At the DFT (r2SCAN) level, Fe3Mg2GeSi2N8 (P1) shows a formation energy of -0.69 eV/atom.
At the r2SCAN+rVV10 level, RaTiS3 (P63/mmc) shows a net magnetic moment of 0.00 μB/atom.